Calculated properties

crystal	symmetry	method	colour CIELAB (L*)	colour CIELAB (a*)	colour CIELAB (b*)	colour CIELAB (C*)
La2Rh5Zn2Bi	P4/mbm	r2SCAN	77	-1	4	4
Cu5As2	Ibam	r2SCAN	76	-3	-6	7
La8Mg	I4/mmm	r2SCAN	89	-2	2	3
NbRhGa	P63/mmc	r2SCAN	82	-1	-1	1
BaMg4Ag4	I4/m	r2SCAN	87	0.00	2	2
LuPtGa	Pnma	r2SCAN	73	1	5	6
ScCo2IrB	P4/mmm	r2SCAN	76	2	1	2
Y2Mg3Ag9	C222	r2SCAN	86	3	9	10
SrCaGaSn	Amm2	r2SCAN	73	2	-2	3
PdTeS	P3m1	r2SCAN+rVV10	88	-1	1	1
BaVN3	Cmcm	r2SCAN	71	-2	7	7
CaScNi2Al4	Amm2	r2SCAN	78	1	-1	1
SrIr2Sb2	P21/m	r2SCAN	76	1	9	9
Y2Au4Zn5	Fmmm	r2SCAN	82	0.00	9	9
Bi7Sb3	R3m	r2SCAN+rVV10	90	-2	-2	3
Sr2AuSn3	Cm	r2SCAN	79	-2	-2	3
Zr5Cu4Al	P4/mmm	r2SCAN	77	0.00	4	4
LaCu2SbAs	P4/nmm	r2SCAN	77	-2	-1	2
Y3Zn2Si3	Cmcm	r2SCAN	74	-3	1	3
Y2Rh3IrSi4	P-4m2	r2SCAN	77	-4	10	11
Zr2CuGa3	Cm	r2SCAN	75	1	-1	2
Y2Ni5C3	P4/mbm	r2SCAN	73	4	5	6
V4Zn	I4/mmm	r2SCAN	79	0.00	4	4
Ba4Zn6F19	I23	r2SCAN	14	-4	-8	9
IrCuGe4	I4/mcm	r2SCAN	80	1	0.00	1
Au4Sn2Bi3	C2/m	r2SCAN+rVV10	92	1	-1	1
ScCo2Ge	Fm-3m	r2SCAN	75	-3	3	4
ScRhCu4	F-43m	r2SCAN	81	-7	0.00	7
CaLaMg2Ag4	R-3m	r2SCAN	87	-3	12	13
Y3Mg2Pt3In	Amm2	r2SCAN	77	-4	3	5
Co4Pt5	I4/mmm	r2SCAN	87	0.00	3	3
Ca2Y2Au3	R-3m	r2SCAN	83	-2	21	21